DD-PBE0 on HSE06 geometries run on 4H-SiC in P63mc, B on C's site next to vanadium (V, which isn't a vacancy) on Si's site, 4H polytype, charge -1, spin 1/2, on the quasi-cubic site of C and the quasi-cubic site of Si, about Cs symmetry, nucleus: Si with 4 C at 1.85 to 1.89 Å, 3.1 Å from the atom with the most spin, mean of 2 alike (remark: a mean over unlike nuclei or directions; sensitive to the k-mesh; the isotropic part lacks core polarization) finished: ²⁹Si Fermi contact term = -30.2 MHz, silicon-29 dipolar hyperfine coupling constant (A∥ − A_iso)/2 = -1.67 MHz